First-principles data

With PET-OMAD-S (machine-learned potential), we obtain for Ti6Ga2O [Fm-3m] a v_L (polycrystal) of 5.926 km/s, a speed of sound (shear waves, polycrystal) of 3.018 km/s and a Θ_D (elastic) of 414.1 K.